First-principles data

Crystal; Case; Theory; Remark; Adsorption-induced vacuum level shift ΔE_vac (relative to the surface without adsorbate) [eV]
fluorinated monoclinic HfO2(-111), with 18.3 F per nm²; intact adsorbed ZrCl4, coverage 0.76 per nm²; r2SCAN on r2SCAN+rVV10 geometries; "the surface is metastable, as it has a lower form; partly dissociated, with a bond stretched by over 18%"; 0.42
chlorinated (0001) surface of α-Al2O3 carrying 5.1 terminal (singly bonded) Cl and 5.1 bridging OH per nm²; adsorbed product of the step O-H* + Zr(NMe2)4 → O-Zr(NMe2)3* + HNMe2, adsorbate coverage of 0.73 per nm²; r2SCAN on r2SCAN+rVV10 geometries; the product may have lower forms; -1.86
α-cristobalite SiO2(101) with 4.9 single silanols per nm²; adsorbed product of the step O-VCl3* + H2O + H2O → O-VCl2(OH)* + HCl + H2O (earlier: VCl4 binds at O-H and loses Cl as HCl), coverage 0.61 per nm²; r2SCAN on r2SCAN+rVV10 geometries; the product may have lower forms; 0.24
Si(100)-(2×1) with one OH and one H coadsorbed on each dimer in a non-alternating arrangement along the row; intact adsorbed 1,3-dimethylimidazol-2-ylidene, adsorbate coverage of 0.85 per nm²; r2SCAN on r2SCAN+rVV10 geometries; "the surface is metastable, as it has a lower form; at best metastable, as a reacted form is lower"; -1.22
non-crystalline InGaZnO4 carrying 6.9 OH per nm² of surface; adsorbed product of the step O-H* + O-ZnEt* → (O)2Zn* + C2H6 (earlier: ZnEt2 binds at O-H and loses Et as C2H6), adsorbate coverage of 0.86 per nm²; r2SCAN on r2SCAN+rVV10 geometries; "one small patch, and a learned potential made the glass; the surface is metastable, as it has a lower form; the product may have lower forms"; 0.38
hydroxylated monoclinic ZrO2(-111), with 4.5 bridging OH per nm²; adsorbed product of the step O-H* + BCl3 → O-BCl2* + HCl, coverage 0.75 per nm²; r2SCAN on r2SCAN+rVV10 geometries; the product may have lower forms; 0.67